Calculated properties

According to binary-encounter-Bethe (BEB) theory on G0W0 levels//ωB97X-D3(BJ), gaseous WOCl4(C2H4) (name: tetrachloro(ethylene)oxotungsten) (remark: not checked against measurements) has an electron-impact ionization rate coefficient (Maxwellian electrons, kT = 2 eV) of 4.2e-16 m³/s, an electron-impact ionization rate coefficient (Maxwellian electrons, kT = 3 eV) of 4.2e-15 m³/s, an electron-impact ionization rate coefficient (Maxwellian electrons, kT = 5 eV) of 3.1e-14 m³/s and an electron-impact ionization rate coefficient (Maxwellian electrons, kT = 10 eV) of 1.7e-13 m³/s.
According to HSE06 on r2SCAN geometries, an isolated Rh atom dissolved in a-SiOₓ of composition x = 1.5 (0 charge state, average over supercells) (remark: not checked against measurements; the glass is a bond-switching model) has a barrier to migrate 10 Å from its lowest site of 2.05 eV.
At the PBEsol level, antisite disorder in PtAl (space group P213) (long-range order parameter 0.00, where 1 is ordered and 0 random) (remark: the lattice partly rebuilt itself on relaxing; a cell changed shape, which a film might not allow; not fully relaxed) shows a typical distance from Al to the nearest Al of 2.77 Å, a typical distance from Al to the nearest Pt of 2.48 Å and a typical distance from Pt to the nearest Pt of 2.76 Å.
At the PBE0-D3(BJ)/SMD//B3LYP-D4 level, Si-Ge bond breaking by H2O, with assistance from NH₃, in the water-solvated Si(GeH₃)₃-GeH₃ cluster model of SiGe (with 3 extra explicit water molecules and 1 M etchant, via an associative route) (remark: this method missed its lab check) shows a Gibbs energy of the reactant complex relative to the separated reactants (25 °C) of 25.8 kJ/mol, a Gibbs energy of the first transition state relative to the separated reactants (Si-O forms and H transfer, 25 °C) of 85.3 kJ/mol, a Gibbs energy of the first intermediate relative to the separated reactants (adduct, 25 °C) of 72.0 kJ/mol, a Gibbs energy of the second transition state relative to the separated reactants (Si-Ge breaks, 25 °C) of 88.3 kJ/mol, a Gibbs energy of the second intermediate relative to the separated reactants (with the bond broken and a new group on the center, 25 °C) of 64.5 kJ/mol and a Gibbs energy of the third transition state relative to the separated reactants (H transfer, 25 °C) of 70.9 kJ/mol.
At the r2SCAN+rVV10 level, Ba/W co-doped orthorhombic Pbcn Hf₀.₅Zr₀.₅O₂ with 3.12% Ba and 3.12% W on the cation sites (no applied stress, one SQS realization with cell contents Hf₁₅Zr₁₅BaWO₆₄) shows an effective coordination number of Ba of 7.1, a mean bond length of Ba of 2.555 Å, an effective coordination number of Hf of 5.8, a mean bond length of Hf of 2.082 Å, an effective coordination number of Zr of 5.8 and a mean bond length of Zr of 2.103 Å.
At the harmonic transition-state theory on RPBE//rev-vdW-DF2 level, the reaction HCOOH* → HCOO* + H* on Ru(0001) precovered with 1.3 cod per nm² (1.59 nm² cell, cod: 1,5-cyclooctadiene) shows a log10 of the forward rate constant in s⁻¹ (200 °C) of 12.0, a log10 of the forward rate constant in s⁻¹ (300 °C) of 12.2, a log10 of the forward rate constant in s⁻¹ (400 °C) of 12.4 and a log10 of the backward rate constant in s⁻¹ (300 °C, per site at unit coverages) of 3.4.
According to HSE06 on r2SCAN geometries, a Zn atom (bonded to 4 O; 3.21 Å from the defect) at an O vacancy (charge 0; the missing O was bonded to 2 In and 2 Zn; nearest metals In at 1.7 Å, Zn at 1.9 Å, Zn at 2.1 Å, In at 2.9 Å and Zn at 3.2 Å) in amorphous indium-zinc oxide (1:5 In:Zn) (remark: such values missed their lab check; a learned potential made the glass; it may ionize in a larger cell) has a quadrupole coupling C_Q of ⁶⁷Zn of 16.6 MHz.
At the r2SCAN+rVV10//rev-vdW-DF2 level, the reaction SiHCl₃* → SiHCl₂* + Cl* on Si-terminated CoSi₂(111) precovered with 0.7 iPr-dad per nm² (1.49 nm² cell, iPr-dad: 1,4-diisopropyl-1,4-diazabutadiene) (remark: not checked against measurements) shows a reaction energy (each species adsorbed separately) of -1.10 eV.
At the ωB97M-V//ωB97X-D3(BJ) level, the gas-phase dissociative ionization e⁻ + Ti(CH2Ph)Cl3 → TiCl3 + CH2Ph⁺ + 2 e⁻ (remark: not checked against measurements) shows a thermochemical threshold energy at 0 K of 8.87 eV.
At the HSE06 level, F interstitial in 2:1:3 (In:Ga:Zn) amorphous In-Ga-Zn oxide (avg. over sites) (remark: a learned potential made the glass; not checked against measurements; a lower hop is often missed; one hop doesn't show how mobile it is) shows a lowest single-hop barrier (charge -1, F moves to another place) of 0.94 eV.
According to DD-PBE0 on HSE06 geometries, the Mg–Li complex (Mg_Si–Liᵢ) in α-quartz SiO₂ (charge 0, spin 1/2, about C1 symmetry, nucleus: O with 2 Si at 1.60 to 1.63 Å, 2.53 Å from the atom with the most spin) has an isotropic ¹⁷O hyperfine coupling a of -10.4 MHz, an axial ¹⁷O hyperfine coupling b (A∥ = a + 2b) of -6.85 MHz, a quadrupole coupling eQVzz/h of ¹⁷O of -5.18 MHz and a net spin on the atom (in its Voronoi cell) of 0.033 electrons.
According to PBEsol on HSE06 geometries, the Al–B complex (Al_Si–B_C) in 4H-SiC (space group P6₃mc, no. 186) (4H polytype, charge -1, spin 1/2, on the hexagonal site of Si and the quasi-cubic site of C, about Cs symmetry, nucleus: B with 3 Si at 1.91 Å and 1 Al at 2.12 Å, part of the defect and with the most spin) has an isotropic ¹¹B hyperfine coupling a of 17.6 MHz, an axial ¹¹B hyperfine coupling b (A∥ = a + 2b) of 26.6 MHz, a quadrupole coupling eQVzz/h of ¹¹B of 1.98 MHz and a net spin on the atom (in its Voronoi cell) of 0.407 electrons.
According to RPBE on r2SCAN geometries, a Re atom occupying an Ir lattice site (Re_Ir) in Ir1 Si1 (space group Pnma, no. 62) (chemical potentials bounded by the elemental phases or spontaneous vacancy formation, competing compounds not considered) (remark: not checked against measurements) has a solution energy (Ir-rich, Re from bulk Re) of 1.40 eV and a solution energy (Si-rich, Re from bulk Re) of 0.07 eV.
According to r2SCAN, In on Si's site next to interstitial Ni in diamond cubic Si (space group Fd-3m) (net spin 1 μB at charge 0 and 0 μB at charge -1, in a metastable form at charge -1) (remark: such barriers missed their lab check, and real ones can be far lower) has a classical capture barrier from the configuration-coordinate curves (electron capture at charge 0) of 0.26 eV, a Marcus capture barrier (electron capture at charge 0) of 0.13 eV and a Marcus capture barrier (hole capture at charge -1) of 0.59 eV.
At the r2SCAN+rVV10 on r2SCAN geometries level, the recoil ejection of HfCl from the surface of hydroxylated monoclinic HfO2(001), with 7.6 bridging OH per nm², then modified (OH replaced by Cl: 5.7 per nm²) (outward normal kick, whole HfCl moiety with shared ligands, anchored by 4 Hf-O, 1 Hf-Cl and 1 Cl-Hf bonds, Hf 2.52 Å below the highest atom, 1.06 nm² cell, 0 K) (remark: not checked against measurements) shows a frozen-atom removal energy (to take neutral HfCl far away with every atom frozen) of 19.64 eV.
At the DD-PBE0 on HSE06 geometries level, an Ir atom occupying a Ga lattice site (Ir_Ga) in cubic GaAs (charge +1, spin 1/2, about C3v symmetry, nucleus: As with 1 Ir at 2.40 Å and 3 Ga at 2.48 Å, 2.4 Å from the atom with the most spin) (remark: sensitive to the k-mesh) shows a net spin on the atom (in its Voronoi cell) of 0.148 electrons.